Computed values

| crystal | symmetry | case | theory | result |
|---|---|---|---|---|
| Hf₂Ir₂CoNiAl₂ | P4̄m2, #115 | Au atom occupying an Ir lattice site (site 1 of 2), site fraction 1/8 | optPBE-vdW | average DOS within approximately ±0.4 eV of the Fermi level 0.538 states/eV per atom; DOS spin polarization near E_F 6.21 %; largest local magnetic moment (spin contribution) 0.987 μB |
| La₈SiSb₅Bi₂ | I4̄2d, #122 | distant pair | SG4 | average DOS within approximately ±0.4 eV of the Fermi level 0.514 states/eV per atom |
| Ba₂Cu₄SnGe₃ | C222, #21 | Bi atom occupying a Ge lattice site (4-fold site), site fraction 1/9 | DFT-PBEsol | average DOS within approximately ±0.4 eV of the Fermi level 0.506 states/eV per atom |
| FeCo₅Ga₂ | I4/mmm, #139 | Li atom occupying a Ga lattice site, site fraction 1/8 | DFT-r2SCAN | average DOS within approximately ±0.4 eV of the Fermi level 0.519 states/eV per atom; DOS spin polarization near E_F -40.79 %; net magnetic moment of the simulation cell (spin only) 43.14 μB; largest local magnetic moment (spin contribution) 3.047 μB |
| Ni2Ge | P63/mmc | Ta substituting for Ge, 16.7% Ta | DFT-r2SCAN | average DOS within approximately ±0.4 eV of the Fermi level 0.493 states/eV per atom |
| Ni2In3 | P-3m1 | Ti substituting for In (11-fold site), 1 in 18 | DFT (LDA) | average DOS within approximately ±0.4 eV of the Fermi level 0.392 states/eV per atom |
| NbNi₂Sn | Fm3̄m, #225 | - | WC | average DOS within approximately ±0.4 eV of the Fermi level 0.729 states/eV per atom |
| AuAs₂F₁₂ | P1̄, #2 | Se atom occupying a F lattice site (site 5 of 6), site fraction 1/24 | r²SCAN+D3(BJ) | average DOS within approximately ±0.4 eV of the Fermi level 0.142 states/eV per atom |